Simulation summary

## wurtzite AlN (space group P63mc), Li on Al's site next to a vacancy of N, charge 0, spin 1/2, about Cs symmetry, nucleus: Al with 4 N at 1.86 to 1.91 Å, 3.0 Å from the atom with the most spin, mean of 2 alike
HSE06 results
²⁷Al C_Q: -3.31 MHz
asymmetry of the EFG tensor: 0.82
integrated spin magnetization in the atom's Voronoi volume: 0.004 electrons
local s-channel spin population (PAW-sphere projection): 0.001 electrons
PAW-sphere p spin population of the atom: 0.002 electrons
d-projected spin magnetization within the atom's PAW sphere: 0.001 electrons

## alpha-Al2O3 (space group R-3c), complex formed by aluminum-site gallium and aluminum-site lanthanum, charge +1, spin 1/2, about C1 symmetry, nucleus: Al with 6 O at 1.83 to 1.95 Å, 1.92 Å from the atom with the most spin
PBEsol on HSE06 geometries results
²⁷Al C_Q: 2.40 MHz
integrated spin magnetization in the atom's Voronoi volume: 0.002 electrons